{"formula": "hexalithium uranate", "sg": "R-3m, rhombohedral", "case": "uniaxial strain ∥ [1-100]: +3%, transverse dimensions constant", "xc": "r²SCAN", "static k value": 7.0}
{"formula": "wurtzite AlAs", "sg": "P63mc", "case": "+2% uniaxial strain along [0001]", "xc": "GGA-PBEsol", "static k value": 11.7, "experiment": "unstrained AlAs (F-43m): static permittivity = 10.06 (300 K)"}
{"formula": "Al4P3Bi", "sg": "I-42m, tetragonal", "xc": "GGA-PBEsol", "remark": "doubtful", "static k value": 12.6}
{"formula": "La3NbO7", "sg": "Pnma, orthorhombic", "case": "(100) biaxial strain, ε = +2.4%", "xc": "GGA-PBEsol", "static k value": 33.6}
{"formula": "Cd3BeS2Te2", "sg": "Pmm2, orthorhombic", "xc": "GGA-PBEsol", "remark": "doubtful", "static k value": 13.1}
{"formula": "C7H4BrNS", "sg": "P21", "xc": "r²SCAN+D3(BJ)-ATM", "static k value": 3.5}
{"formula": "rock-salt TlCl", "sg": "Fm-3m", "case": "-1% biaxial strain in the (110) plane", "xc": "GAM", "static k value": 18.8, "experiment": "unstrained TlCl (CsCl type (B2), Pm-3m): static permittivity = 32 (at 0.5 to 1 MHz)"}
{"formula": "LiBi4Sb3O14", "sg": "C2/c, monoclinic", "xc": "r²SCAN", "static k value": 30.2}
{"formula": "KSnP", "sg": "P6_3mc, hexagonal", "xc": "GGA-PBEsol", "remark": "doubtful", "static k value": 12.2}
{"formula": "Zr3HfO8", "sg": "Pmm2, orthorhombic", "case": "applied [100]–[010] shear of +3%", "xc": "GGA-PBEsol", "static k value": 53.7}
{"formula": "Fr2KGaCl6", "sg": "Fm-3m, cubic", "xc": "GGA-PBEsol", "static k value": 8.3}
{"formula": "dolomite CaMgC2O6", "sg": "R-3, rhombohedral", "case": "under uniaxial strain of +1.6% in the [11-20] direction", "xc": "r²SCAN", "static k value": 7.6, "experiment": "unstrained CaMgC2O6 (dolomite, R-3): static permittivity = 8"}
{"formula": "BaSrAgP", "sg": "F-43m, cubic", "xc": "GGA-PBEsol", "remark": "doubtful", "static k value": 57.5}
{"formula": "KHSe", "sg": "P2_1/m, monoclinic", "xc": "GGA-PBEsol", "static k value": 6.4}
{"formula": "C13H11Br2N2Sb", "sg": "Cm", "case": "at 2 GPa", "xc": "GGA-PBEsol", "static k value": 5.7}
{"formula": "Na2InGaSe4", "sg": "I-4", "xc": "GGA-PBEsol", "static k value": 9.1}
{"formula": "Rb3TeO3F3", "sg": "R3, rhombohedral", "xc": "GGA-PBEsol", "static k value": 7.6}
{"formula": "AsSeF", "sg": "P2_1, monoclinic", "xc": "r²SCAN+D3(BJ)", "static k value": 8.0}
{"formula": "chalcopyrite lithium aluminum telluride", "case": "keeping the LiGaTe2 lattice", "xc": "GGA-PBEsol", "static k value": 8.3}
{"formula": "InGa3Al2N6", "sg": "C222", "case": "-1% biaxial strain in the (001) plane", "xc": "GGA-PBEsol", "static k value": 10.2}
{"formula": "MgZn3Se4", "sg": "P-43m, cubic", "xc": "GGA-PBEsol", "static k value": 9.5}
{"formula": "SrSbO3", "sg": "C2/m, monoclinic", "xc": "GGA-PBEsol", "static k value": 36.4}
{"formula": "Na4WO5", "sg": "I4", "xc": "GGA-PBEsol", "static k value": 8.5}
{"formula": "Na4CdAs2", "sg": "R-3m, rhombohedral", "xc": "GGA-PBEsol", "remark": "doubtful", "static k value": 10.5}